Ge2InSbTe5 [Cm]; GGA-PBEsol; ΔHf -0.10 eV atom⁻¹
Cd2Hg2ZnS5 [Imm2]; SCAN (remark: doubtful: it includes the strain energy of another functional's geometry); ΔHf -0.55 eV atom⁻¹